Q: What does mBEEF give for bcc Sn [Im-3m] (at 1.5 GPa)?
A: The density of states within about 0.2 eV of the Fermi level is 0.528 states/eV per atom and the mean Fermi velocity is 16.18 10⁵ m/s.

Q: What does r2SCAN give for Pt3Cu4 [R3m] (at 3 GPa)?
A: The density of states within about 0.2 eV of the Fermi level is 0.454 states/eV per atom.

Task: estimate the r2SCAN result for L12 PtNi3 (-1% biaxial strain in the (111) plane).
Answer: calculated band gap 0.00 eV

Q: What does HSE06 give for TiZrSnS6 [R3] (remark: doubtful: it includes the strain energy of another functional's geometry)?
A: The energy of formation is -1.12 eV/atom.

Q: What does HSE06 give for MgSc2SnO6 [R3] (remark: doubtful: it includes the strain energy of another functional's geometry)?
A: The energy of formation is -2.95 eV/atom.

Q: What does rVV10+U give for ordered Zn0.5Hg0.5S0.5Se0.5 [P3m1] (-4.5% biaxial strain in the (10-10) plane)?
A: The energy relative to the unstrained cell is 26.95 meV/atom and the mean in-plane stress, positive in tension is -3.761 GPa.

Q: What does PET-MAD-S 1.6 (machine-learned potential) give for ordered BeAg2Si0.5Ge0.5Se4 [Amm2]?
A: The bulk modulus is 56 GPa.

Q: What does r²SCAN+SOC give for BaBi2 [Cmcm]?
A: The volume is 37.9 Å³/atom.

Task: estimate the PBEsol result for HfZrSiSe6 [P3m1].
Answer: calculated band gap 0.00 eV

Task: estimate the LDA result for CoNi2 [C2/m].
Answer: net moment 0.95 μB/atom

Task: estimate the mTASK result for ordered LiMg0.5Hg0.5N [R3m].
Answer: mean electron mass 0.10 m_e

Task: estimate the HSE06 result for Ca2LaInS4 [P2/m] (-2.4% biaxial strain in the (001) plane).
Answer: calculated smallest direct gap 1.004 eV